Formula; Symmetry; Theory; Result; experiment
Ac2MgH8; Imm2; r2SCAN shifted to the HSE06 gap; "RI at 589 nm (along a) 2.34; refractive index nb at 589 nm 2.37; n (E ∥ c, λ = 589 nm) 2.42"; -
Rb2Ga2P2S9; Pmn21; r2SCAN+rVV10 shifted to the HSE06 gap; "RI at 589 nm (along a) 2.13; refractive index nb at 589 nm 2.18; n (E ∥ c, λ = 589 nm) 2.19"; -
CaNiFeO(PO4)2; Pnma, orthorhombic; r2SCAN+U shifted to the HSE06 gap; "RI at 589 nm (along a) 1.86; refractive index nb at 589 nm 2.12; n (E ∥ c, λ = 589 nm) 1.73"; -
Ba2YO3Br; P4/nmm, tetragonal; r2SCAN shifted to the HSE06 gap; "ordinary refractive index at 589 nm 1.92; n (E ∥ c, λ = 589 nm) 1.96"; -
FeF6; C2/c; r2SCAN+U+rVV10 shifted to the HSE06 gap; "refractive index nb at 589 nm 1.57; principal refractive index at 589 nm (5° from a) 1.58; 589 nm index of refraction with vibration direction nearly normal to (001) 1.90"; -
Tl5US5; C2/m, monoclinic; r2SCAN+rVV10 shifted to the HSE06 gap; "principal refractive index at 589 nm (20° from a) 3.16; RI (λ = 589 nm, close to the ac-plane normal) 3.17; principal index of refraction at λ = 589 nm with vibration direction 44° from c 3.37"; -
monoclinic gadolinia; C2/m, monoclinic; r2SCAN shifted to the HSE06 gap; "principal refractive index at 589 nm (11° from a) 2.03; principal index of refraction at λ = 589 nm with vibration direction 21° from c 2.06; refractive index nb at 589 nm 2.07"; refractive index = 2.04 (B-type, at 589 nm, only one index listed)
FrKAuSb; P2_1/m, monoclinic; r2SCAN+rVV10 shifted to the HSE06 gap; "principal refractive index at 589 nm (9° from a) 2.82; 589 nm index of refraction with vibration direction nearly normal to (001) 3.80; refractive index nb at 589 nm 3.82"; -